Calculated properties

* amorphous Al2O3 with 7.2 OH per nm², reaction C2F3O2* + H* → CF3COOH at a full inhibitor layer of CF3COOH (bound by CF3COOH + OH* → C2O2F3* + H2O; 3.6 per nm²), 1.11 nm² cell: r2SCAN+rVV10 (remark: one patch of a glass that a learned potential made; the slab has a lower form) dTS(H–O) of the bond formed in the reaction 1.17 angstrom, dTS(O–H) of the bond cleaved in the reaction 1.28 angstrom, dTS(O–Al) of the bond cleaved in the reaction 2.29 angstrom, lower bound on the magnitude of the imaginary vibrational frequency at the transition state 688 1/cm, ZPE correction to the barrier -0.13 eV
* methylated amorphous SiO2 with 2.8 × 10¹⁴ Si-CH3/cm² and 1.4 × 10¹⁴ OH/cm² (SiOCH model), reaction phenol → OPh* + H* (by O-H scission, opening one of the surface's Si-O bonds), supercell area of 1.45 nm²: r2SCAN+rVV10 (remark: one patch of a glass that a learned potential made; the slab may have a lower form) dTS(H–O) of the bond formed in the reaction 1.21 angstrom, dTS(O–Si) of the bond formed in the reaction 1.83 angstrom, dTS(O–H) of the bond cleaved in the reaction 1.21 angstrom, dTS(O–Si) of the bond cleaved in the reaction 1.85 angstrom, lower bound on the magnitude of the imaginary vibrational frequency at the transition state 970 1/cm, zero-point correction to the activation energy measured from the separated reactants -0.08 eV
* hydroxylated monoclinic HfO2(-111), with 2.3 terminal OH and 2.3 bridging OH per nm², reaction O-H* + Si(nPr)(OMe)3 → O-Si(nPr)(OMe)2* + MeOH (first ligand exchange), 1.31 nm² cell: r2SCAN+rVV10 d(H–O) at the TS (bond formed) 1.14 angstrom, d(Si–O) at the TS (bond formed) 1.78 angstrom, TS bond length of the O–H bond that is cleaved 1.27 angstrom, TS bond length of the Si–O bond that is cleaved 1.90 angstrom, lower bound on the imaginary vibrational wavenumber of the transition state 914 1/cm